Simulation summary

cerium-doped HfO2 in the polar Pca2_1 phase, Ce on 9.38% of cation sites, σ = 0, Hf29Ce3O64 SQS (one configuration), homogeneous P reversal through Pbcm, O anions traversing the metal planes / r2SCAN+rVV10 / average anion displacement relative to the cations 0.726 Å / anion effective charge Z_eff averaged over its displacement -2.05 e
magnesium- and hafnium-codoped wurtzite GaN, with 12.5% and 12.5% of cation sites occupied, respectively, 0 GPa, one Ga36Mg6Hf6N48 quasirandom supercell, spatially uniform +P to −P switching through P6_3/mmc / r2SCAN+rVV10 / average anion displacement relative to the cations 1.222 Å / anion effective charge Z_eff averaged over its displacement -3.00 e
polar orthorhombic (Pca21) HfO2 with Mo on 12.5% of the cation sites and compensating vacancies on 6.25% of the cation sites, stress-free, one quasi-random Hf26Mo4O64 cell, uniform polarization reversal through the tetragonal structure / r2SCAN+rVV10 (remark: the tetragonal structure is distorted) / average anion displacement relative to the cations 0.444 Å / anion effective charge Z_eff averaged over its displacement -1.94 e
silicon-doped Hf0.5Zr0.5O2 in the polar Pca2_1 phase, Si on 3.12% of cation sites, fully relaxed at zero stress, one Zr16Hf15SiO64 special quasirandom structure, uniform switching path that exchanges the polar and spacer layers / r2SCAN+rVV10 / average anion displacement relative to the cations 0.536 Å / anion effective charge Z_eff averaged over its displacement -1.95 e
tellurium-doped HfO2 in the polar Pca2_1 phase, Te on 3.12% of cation sites, σ = 0, Hf31TeO64 SQS (one configuration), homogeneous P reversal through P4_2/nmc / r2SCAN+rVV10 / average anion displacement relative to the cations 0.564 Å / anion effective charge Z_eff averaged over its displacement -1.91 e
Pca2₁ ZrO2, (001) film at -3% in-plane biaxial strain, single-domain switching, polar and nonpolar (spacer) layers trading places / r2SCAN+rVV10 / average anion displacement relative to the cations 0.630 Å / anion effective charge Z_eff averaged over its displacement -2.08 e
wurtzite Zn0.67Mg0.33O with Ti on 2.08% of the cation sites and compensating vacancies on 2.08% of the cation sites, stress-free, one quasi-random Zn30Mg16TiO48 cell, uniform polarization reversal through the layered hexagonal structure / r2SCAN+rVV10 / average anion displacement relative to the cations 1.153 Å / anion effective charge Z_eff averaged over its displacement -2.02 e
wurtzite AlN with Lu on 16.7% of the cation sites, (0001) film at +1% biaxial strain, one quasi-random Al40Lu8N48 cell, uniform polarization reversal through the layered hexagonal structure / r2SCAN+rVV10 / average anion displacement relative to the cations 1.096 Å / anion effective charge Z_eff averaged over its displacement -3.02 e